Computed values

With PBEsol, we obtain for TiZr$_{4}$C$_{5}$(1 1 0) (space group I4/mmm) (9.2 Å thin film) an electron work function of 4.07 eV.